When a regular carbon-carbon bond close to the polar-face 4H-SiC/SiO2 interface in model 4 (1.1 Å into the 4H-SiC from interface 1, the Si face, (0001), of 4H-SiC against SiO2, total charge 0, reaction: C-C + H2O → C-OH + H-C) is calculated with r²SCAN + harmonic transition-state theory (remark: one path at one site in one model; only H's modes are counted, with one too many at the saddle; no tunnelling; not checked against measurements), the KIE (kH/kD) of the forward reaction at 125 °C is 1.3, the KIE (kH/kD) of the forward reaction at 400 °C is 1.2, the reverse H/D kinetic isotope effect at 125 °C is 1.0 and the reverse H/D kinetic isotope effect at 400 °C is 1.0.